DFT results

* Y4Sb2PS in No. 10: r2SCAN+rVV10 ρλ product along the least favorable axis 29.2 ×10⁻¹⁶ Ω m²
* Ni2ZnGe2 in No. 164: r2SCAN meta-GGA ρλ product along the least favorable axis 17.1 ×10⁻¹⁶ Ω m²
* SrIrAl2 in No. 160: r2SCAN meta-GGA ρλ product along the least favorable axis 86.6 ×10⁻¹⁶ Ω m²
* LaY3B24 in No. 123: r2SCAN meta-GGA ρλ product along the least favorable axis 19.1 ×10⁻¹⁶ Ω m²
* KAm2F8 in No. 12: r2SCAN meta-GGA ρλ product along the least favorable axis 248 ×10⁻¹⁶ Ω m², charge-current spin polarization Pj 100 %
* Th5GeSe4 in No. 71: r2SCAN+rVV10 ρλ product along the least favorable axis 16.5 ×10⁻¹⁶ Ω m²
* LaHg2 in No. 191: r2SCAN meta-GGA ρλ product along the least favorable axis 18.7 ×10⁻¹⁶ Ω m², charge-current spin polarization Pj 11 %
* Zr5FeBi2 in No. 55: r2SCAN meta-GGA ρλ product along the least favorable axis 36.5 ×10⁻¹⁶ Ω m², charge-current spin polarization Pj 27 %
* Hf2PdAl2 in No. 127: r2SCAN meta-GGA ρλ product along the least favorable axis 40.7 ×10⁻¹⁶ Ω m²
* La2MgCo2 in No. 71: r2SCAN meta-GGA ρλ product along the least favorable axis 42.8 ×10⁻¹⁶ Ω m²
* La3Al4Ge2 in No. 12: r2SCAN meta-GGA ρλ product along the least favorable axis 39.6 ×10⁻¹⁶ Ω m²
* Sc6P2S in No. 14: r2SCAN meta-GGA ρλ product along the least favorable axis 33.6 ×10⁻¹⁶ Ω m²
* Ba2Zn4InAl3 in P-4m2: r2SCAN meta-GGA ρλ product along the least favorable axis 18.2 ×10⁻¹⁶ Ω m²
* CaAgZnGe2 in No. 119: r2SCAN meta-GGA ρλ product along the least favorable axis 23.6 ×10⁻¹⁶ Ω m²
* Sc11Rh4Ga9 in No. 65: r2SCAN meta-GGA ρλ product along the least favorable axis 57.6 ×10⁻¹⁶ Ω m²
* Ba4LaSe5 in No. 139: r2SCAN+rVV10 ρλ product along the least favorable axis 192 ×10⁻¹⁶ Ω m²
* Sr2PtAgZn6 in C2/m: r2SCAN meta-GGA ρλ product along the least favorable axis 23.1 ×10⁻¹⁶ Ω m²
* AcCrOsO6 in No. 149: r2SCAN+U ρλ product along the least favorable axis 933 ×10⁻¹⁶ Ω m²
* ZrRhSi in No. 62: r2SCAN meta-GGA ρλ product along the least favorable axis 23.9 ×10⁻¹⁶ Ω m²
* nickel disilicide in No. 64: r2SCAN meta-GGA ρλ product along the least favorable axis 23.2 ×10⁻¹⁶ Ω m²
* Ba8Pd2As in No. 2: r2SCAN+rVV10 ρλ product along the least favorable axis 131 ×10⁻¹⁶ Ω m², charge-current spin polarization Pj -8 %
* YTi3Fe8 in No. 160: r2SCAN meta-GGA ρλ product along the least favorable axis 17.0 ×10⁻¹⁶ Ω m², charge-current spin polarization Pj 8 %
* Cu4Zn3Ga2 in No. 166: r2SCAN meta-GGA ρλ product along the least favorable axis 10.0 ×10⁻¹⁶ Ω m²
* NiCu5Zn6 in No. 71: r2SCAN meta-GGA ρλ product along the least favorable axis 9.32 ×10⁻¹⁶ Ω m²